First-principles data

HSE06 gives Pt-site Al in CaYPt₂ [Fm-3m] (substituted fraction x = 1/16) a mean density of states in a window of roughly ±0.4 eV centred on EF of 0.414 states/eV per atom. HISS predicts that Sn-site Ge (site 1 of 3) in Sn₂OF₅ [C2/m] (25% Ge doping) has a calculated widest gap in the density of states around EF of 4.411 eV and a calculated highest occupied to lowest unoccupied eigenvalue gap of 4.411 eV. r²SCAN gives a neutral Cr vacancy (next to 10 Al and 4 Cr) in CrAl [Pnma] (32-atom cell, Al-rich growth conditions) (remark: doubtful: it includes the strain energy of another functional's geometry) a formation energy of -2.2 eV. PBEsol predicts that Cl-site Se (site 2 of 4) in AgCl [R3m] (substituted fraction x = 1/16) (remark: doubtful: the moment doesn't fit the electron count, so bands are partly filled on this k-mesh) has a total magnetic moment per cell of 0.556 Bohr magnetons and a largest on-site spin moment of 0.137 Bohr magnetons.